Calculated properties

At the r2SCAN on r2SCAN+rVV10 geometries level, a surface O atom (bonded to Hf, and to Co of the adsorbate; accepting an H bond from O; 0.1 Å below the adsorbate-free surface's top heavy atom) beside the adsorbed product of the step O-H* + CoCp2 → O-Co(C5H5)* + CpH on hydroxylated m-HfO$_2$($\bar{1}$11) with terminal and bridging OH coverages of 2.3 and 2.3 nm⁻² (at a coverage of 0.76/nm²) (remark: the product may have lower forms; less sure, as electrons probably drifted into a level that the hole pulls down) shows a QTAIM charge of O in the presence of the core hole, including the hole's charge of -0.73 e.